Computed values

compound	space group	case	method	result
Ta	Im-3m	shear strain of +3.38% between the [110] and [001] directions	AM05	electronic density of states near the Fermi level (within about 0.2 eV) 1.300 states/eV per atom; Fermi velocity averaged over the Fermi surface 6.105 10⁵ m/s; energy relative to the unstrained structure 5.162 meV per atom; shear component of the stress tensor 2.819 GPa
PtNiSi2	Pmn21	-	LAK	electronic density of states near the Fermi level (within about 0.2 eV) 0.246 states/eV per atom